DFT results

[HSE06 hybrid DFT] Y8P3Se4S [#166], neutral Y monovacancy (next to 2 P, 1 S and 3 Se), 32-atom supercell, elemental reference states (remark: doubtful: it includes the strain energy of another functional's geometry): formation energy = 2.36 eV
[r2SCAN+SOC] PdRh2 [#164], neutral Rh monovacancy, 27-atom supercell, Pd-rich conditions (remark: doubtful: it includes the strain energy of another functional's geometry): formation energy = 1.65 eV
[r2SCAN meta-GGA] GaY4N3 [#194], neutral Ga-on-Y antisite defect (6-fold site), 48-atom supercell, elemental reference states: formation energy = 5.02 eV
[HSE06 hybrid DFT] Zn4Pd2Pt3 [#164], neutral Zn monovacancy (next to 3 Pd, 4 Pt and 1 Zn), 36-atom supercell, elemental reference states (remark: doubtful: it includes the strain energy of another functional's geometry): formation energy = 2.10 eV
[r2SCAN+rVV10] NiInGe [#216], neutral In monovacancy, 24-atom supercell, elemental reference states (remark: doubtful): formation energy = 1.96 eV
[HSE06 hybrid DFT] YBa2B2O6Cl [#11], neutral O monovacancy (site 3 of 4), 48-atom supercell, elemental reference states (remark: doubtful: it includes the strain energy of another functional's geometry): formation energy = 6.52 eV
[AM05] Al3Ti2Hf4C3 [#15], neutral Al monovacancy (site 2 of 2), 24-atom supercell, elemental reference states (remark: doubtful: it includes the strain energy of another functional's geometry): formation energy = 2.89 eV
[DFT (PBEsol)] zinc oxide (ZnO) [#61], neutral Zn monovacancy, 32-atom supercell, Zn-rich conditions: formation energy = 5.34 eV
[HSE06+D3(BJ)] Sn3Ta2SSe9 [#1], neutral Se monovacancy (site 9 of 9), 30-atom supercell, elemental reference states (remark: doubtful: it includes the strain energy of another functional's geometry): formation energy = 1.75 eV
[rev-vdW-DF2] Si11C [#115], neutral Cu interstitial, 48-atom supercell, Si-rich conditions (remark: doubtful: it includes the strain energy of another functional's geometry): formation energy = 1.62 eV
[PET-MAD-S 1.6 (machine-learned potential)] Al8Cu2MoNb [#149], neutral Cu monovacancy (next to 9 Al and 3 Mo), 36-atom supercell, elemental reference states: formation energy = 1.37 eV
[r2SCAN meta-GGA] Au2Pt3 [#164], neutral C interstitial, 35-atom supercell, Au-rich conditions (remark: doubtful): formation energy = 0.83 eV
[DFT (PBEsol)] In2BNP2 [#156], neutral In-on-P antisite defect (4-fold site), 24-atom supercell, elemental reference states: formation energy = 1.06 eV
[HSE06 hybrid DFT] Sn2Ge5Si [#25], neutral Sn-on-Ge antisite defect (site 1 of 5), 32-atom supercell, elemental reference states (remark: doubtful: it includes the strain energy of another functional's geometry): formation energy = 0.24 eV
[HSE06 hybrid DFT] SnW3S4Se4 [#6], neutral Sn-on-W antisite defect (next to 1 S and 5 Se), 24-atom supercell, elemental reference states (remark: doubtful: it includes the strain energy of another functional's geometry): formation energy = 4.32 eV
[DFT (PBEsol)] RhIr2Cr [#119], neutral Rh monovacancy, 32-atom supercell, elemental reference states: formation energy = 2.91 eV
[OFR2] SnGe4S4Se [Cm], neutral Ge vacancy (site 1 of 4), 30-atom cell, from the pure elements (remark: doubtful: it includes the strain energy of another functional's geometry): formation energy = 0.01 eV
[HSE06 hybrid DFT] Ba2SrCaO4 [P2/m], neutral Ba vacancy (site 1 of 2), 32-atom cell, from the pure elements (remark: doubtful: it includes the strain energy of another functional's geometry): formation energy = 6.54 eV
[SOGGA11] Ga3Ba4Ge [#25], neutral Ga monovacancy (site 2 of 3), 32-atom supercell, elemental reference states (remark: doubtful: it includes the strain energy of another functional's geometry): formation energy = 1.02 eV
[DFT (PBEsol)] Mg3Ni2In2 [R-3m], neutral In vacancy, 28-atom cell, from the pure elements: formation energy = 1.90 eV
[MACE-MPA-0 (machine-learned potential)] Rb2Mn3Se4 [Ibam], neutral Mn interstitial, 36-atom cell, from the pure elements (remark: not the ground state): formation energy = 0.69 eV
[SevenNet-0 (machine-learned potential)] Co3Sc2Si [#194], neutral Sc monovacancy, 36-atom supercell, elemental reference states: formation energy = 2.47 eV
[HSE06 hybrid DFT] CdIn2SeTe3 [P1], neutral In-on-Se antisite, 35-atom cell, from the pure elements (remark: doubtful: it includes the strain energy of another functional's geometry): formation energy = 2.67 eV
[rev-vdW-DF2] SnTiS4 [#156], neutral Ti monovacancy (site 2 of 2), 36-atom supercell, elemental reference states: formation energy = 4.98 eV
[DFT (PBEsol)] HgCd2MgS4 [#156], neutral S-on-Hg antisite defect, 32-atom supercell, elemental reference states: formation energy = 1.62 eV
[DFT-LDA] CaBaLi2P2 [#164], neutral Ca monovacancy, 54-atom supercell, elemental reference states (remark: doubtful: it includes the strain energy of another functional's geometry): formation energy = 3.31 eV
[HSE06 hybrid DFT] InAu3Zr4 [#123], neutral In-on-Zr antisite defect, 32-atom supercell, elemental reference states (remark: doubtful: it includes the strain energy of another functional's geometry): formation energy = 0.14 eV
[DFT (PBEsol)] RuYPO [#129], neutral Ru-on-Y antisite defect, 32-atom supercell, elemental reference states: formation energy = 9.04 eV
[r2SCAN meta-GGA] CoV3Hf2 [#166], neutral N interstitial, 24-atom supercell, elemental reference states: formation energy = -1.26 eV
[AM05] Zn3Al2Te6 [R3], neutral Zn vacancy, 33-atom cell, from the pure elements (remark: doubtful: it includes the strain energy of another functional's geometry): formation energy = 1.33 eV
[DFT-LDA] Hg7SeTe6 [Cm], neutral Te vacancy (site 1 of 6), 42-atom cell, from the pure elements (remark: doubtful: it includes the strain energy of another functional's geometry): formation energy = 2.04 eV
[r2SCAN meta-GGA] TlAcI, neutral I monovacancy in a sheet, 24-atom supercell, elemental reference states: formation energy = 3.69 eV